DFT results

* gas-phase reaction [Sn(OEt)2]2 → 2 Sn(OEt)2: r2SCAN-D4//PBE0-D3(BJ) (remark: not checked against measurements) enthalpy of dissociation at 298 K 165.9 kJ mol⁻¹
* HfO$_2$ (polar orthorhombic Pca2₁) doped with Mg on 3.12% of the cation sublattice and charge-balanced by vacancies on 1.56% of O sites, (111) layer under equibiaxial strain of -2%, one Hf$_{31}$MgO$_{63}$ special quasi-random cell, domain-wall-free switching through Pbcm with oxygen displaced across the cation layers: r2SCAN+rVV10 (remark: not checked against measurements) barrier height for polarization switching 147.1 meV per formula unit, energy difference between the reversed and initial states at fixed dopant positions 0.7 meV per formula unit, spontaneous polarization P$_s$ (half the switched charge along c) 65.5 μC/cm2, out-of-plane spontaneous polarisation 39.1 μC/cm2